Computed values

Q: What does rSCAN give for a (1 1 0)-oriented Fe2PtCo surface [Pmmm] (4.2 Å thin film)?
A: The total magnetic moment per atom is 2.12 μ_B/atom.

Task: estimate the LDA (VWN) result for rock-salt cobalt monohydride.
Answer: total magnetic moment per atom 0.55 μ_B/atom

Task: estimate the GGA-PBEsol result for the (001) surface of Cr [Im-3m] (4.2 Å film) (remark: doubtful).
Answer: total magnetic moment per atom 1.18 μ_B/atom

Q: What does GGA-PBE give for a (1 0 0)-oriented Fe2CoNi surface [I-4m2] (3.5 Å thin film)?
A: The total magnetic moment per atom is 2.13 μ_B/atom.

Task: estimate the GGA-PBEsol result for VTaO4 [Pmma].
Answer: total magnetic moment per atom 0.33 μ_B/atom

Task: estimate the HSEsol result for the (0001) surface of Fe2O3 [R-3c] (4.4 Å film).
Answer: total magnetic moment per atom 1.20 μ_B/atom

Measurements on MnAlGe (P4/nmm) find a saturation moment per atom of 0.567 μB (Cu2Sb type).
Q: What does GGA-PBEsol give for Cu2Sb-type MnAlGe [P4/nmm]?
A: The total magnetic moment per atom is 0.61 μ_B/atom.

Q: What does GGA-PBEsol give for TiVO4 [I-4m2]?
A: The total magnetic moment per atom is 0.16 μ_B/atom.

Q: What does GGA-PBE give for a (11-20)-oriented PdNi surface [R-3m] (5.4 Å thin film)?
A: The total magnetic moment per atom is 0.59 μ_B/atom.

Task: estimate the r²SCAN result for the (110) surface of Heusler TiCo2Sn [Fm-3m] (4.2 Å film) (remark: doubtful).
Answer: total magnetic moment per atom 0.22 μ_B/atom

Task: estimate the GGA-PBEsol result for Mn3MgC [Pm-3m].
Answer: total magnetic moment per atom 1.09 μ_B/atom

As measured, MnSi (P213) has a saturation moment per atom of 0.2 μB (B20, spontaneous moment per Mn; helimagnetic in zero field).
Q: What does GGA-PBE give for B20 manganese monosilicide [P213]?
A: The total magnetic moment per atom is 0.49 μ_B/atom.

Task: estimate the GGA-PBE result for a (1 1 0)-oriented Mn3Zn2Al surface [P4/mmm] (3.9 Å thin film).
Answer: total magnetic moment per atom 1.85 μ_B/atom

Q: What does GGA-PBE give for VSnS2Se2 [C2/m]?
A: The total magnetic moment per atom is 0.13 μ_B/atom.

Q: What does GGA-PBE give for the (101) surface of ThCr2Si2-type SrCo2P2 [I4/mmm] (3.5 Å film)?
A: The total magnetic moment per atom is 0.34 μ_B/atom.

Q: What does r2SCAN+rVV10 give for a (10-10)-oriented hexagonal close-packed nickel surface (10.6 Å thin film)?
A: The total magnetic moment per atom is 0.73 μ_B/atom.